Calculated properties

crystal, symmetry, method, computed smallest direct gap [eV]
C3H5NS2, P-1, LDA, 2.750